Crystal, Symmetry, Case, Theory, Energy relative to the unstrained cell [meV/atom], "Uniaxial stress, positive in tension [GPa]"
YScTa2O8, P2, "+2% uniaxial strain along [010], other dimensions held", PBEsol, 2.418, 3.587